Computed values

With LDA, we obtain for Au₃Sn₂(010) in Fdd2 (d_slab = 3.5 Å) (remark: doubtful: it includes the strain energy of another functional's geometry) a surface energy of 1.08 J/m².
With HISS, we obtain for the (110) surface of Ca3LaGe2 in Pmc21 (12.7 Å film) (remark: doubtful: it includes the strain energy of another functional's geometry) a surface energy of 0.86 J/m².